Simulation summary

PBEsol run on In3Sn (C2/m) finished: mean Fermi velocity = 10.39 10⁵ m/s
PBE run on rock-salt germanium monoselenide (Fm-3m, no. 225) finished: shear modulus (Hill average) = 45.20 GPa, Young's modulus (Hill average) = 107.6 GPa, elastic constant C11 = 158.3 GPa, elastic constant C12 = 7.75 GPa, elastic constant C44 = 31.70 GPa, Poisson's ratio (Hill average) = 0.191